[r2SCAN] Ca2SbH (space group Cmcm): rigidity modulus = 28 GPa, tensile modulus = 68 GPa
[r²SCAN+rVV10] SnNa₂Se₃ (space group No. 14): rigidity modulus = 9 GPa, tensile modulus = 23 GPa
[r2SCAN] Sc3Ni2Si3 (space group Cmcm): rigidity modulus = 82 GPa, tensile modulus = 203 GPa
[r²SCAN+rVV10] SrMg2P2 (space group P-3m1): rigidity modulus = 46 GPa, tensile modulus = 109 GPa
[r2SCAN] ordered LiMg₀.₅Zn₀.₅N (space group No. 122): rigidity modulus = 90 GPa, tensile modulus = 215 GPa
[r2SCAN] tantalum(II) oxide (space group No. 221): rigidity modulus = 179.6 GPa, tensile modulus = 445 GPa
[r2SCAN] Ca₂Cs₂TeO₆ (space group No. 12): rigidity modulus = 26 GPa, tensile modulus = 68 GPa
[r²SCAN+rVV10] GaNi₂Ge (space group No. 11): rigidity modulus = 60 GPa, tensile modulus = 159 GPa
[r²SCAN+U] Fe4Ti2O9 (space group P1): rigidity modulus = 73 GPa, tensile modulus = 195 GPa
[r²SCAN+rVV10] TiP₂S₆ (space group No. 43): rigidity modulus = 7 GPa, tensile modulus = 17 GPa
[r2SCAN] Si₂BP (space group No. 160): rigidity modulus = 91 GPa, tensile modulus = 214 GPa
[r²SCAN+rVV10] AgCuZnGeTe4 (space group I-4): rigidity modulus = 21 GPa, tensile modulus = 57 GPa
[r2SCAN] Ti3SnN (space group Cmcm): rigidity modulus = 70 GPa, tensile modulus = 182 GPa
[r²SCAN+rVV10] CaLiN (space group No. 62): rigidity modulus = 44 GPa, tensile modulus = 110 GPa
[r2SCAN] tristrontium aluminate (space group No. 12): rigidity modulus = 21 GPa, tensile modulus = 54 GPa
[r2SCAN] IrSb₂ (space group No. 14): rigidity modulus = 82 GPa, tensile modulus = 204 GPa